CrMn3Ta2 (space group R-3m, no. 166) was studied in vdW-DF2, where its average volume per atom equals 14.1 A^3/atom. Within DFT (r2SCAN), La2OSTe (space group Ima2, no. 46) is found to have an average volume per atom of 25.7 A^3/atom. Ba2Bi3PZn4 (space group C222, no. 21) ((001)-plane biaxial strain: -1.5%) was studied in DFT (PBEsol), where its average volume per atom equals 24.8 A^3/atom. Within DFT (LDA), ordered In0.25Ga0.75N (space group P-43m, no. 215) is found to have an average volume per atom of 12.3 A^3/atom.